AlNbO<sub>4</sub> (aluminum niobate) (P2<sub>1</sub>/c) by GGA-PBEsol -> shortest distance from O to its first shell of neighbours 1.874 Å, longest distance from O to its first shell of neighbours 2.029 Å
tetragonal cesium superoxide, -1% biaxial strain in the (001) plane by r²SCAN (remark: doubtful) -> shortest distance from O to its first shell of neighbours 1.328 Å, longest distance from O to its first shell of neighbours 1.328 Å